Calculated properties

An interstitial H atom (H_i) in trigonal YMg15 (P3m1) was studied in DFT-r2SCAN, where its binding energy of one added H atom equals 1.16 eV, its volume that one added H atom takes up equals 1.4 Å³ and its change of the cell's net moment with one H atom added equals 0.00 μB.
An interstitial H atom (H_i) in orthorhombic LuNiAl4 (Cmcm) was studied in DFT-r2SCAN, where its binding energy of one added H atom equals -0.33 eV, its volume that one added H atom takes up equals 1.9 Å³ and its change of the cell's net moment with one H atom added equals 0.00 μB.
Within DFT-r2SCAN, an interstitial H atom (H_i) in hexagonal Mg14ZnSn (P-6m2) is found to have a binding energy of one added H atom of -0.09 eV, a volume that one added H atom takes up of 2.7 Å³ and a change of the cell's net moment with one H atom added of 0.00 μB.
Within DFT-r2SCAN, an interstitial H atom (H_i) in cubic Er6Mg23 (Fm-3m) (remark: in a cell of 29 atoms) is found to have a binding energy of one added H atom of 0.88 eV and a volume that one added H atom takes up of 0.6 Å³.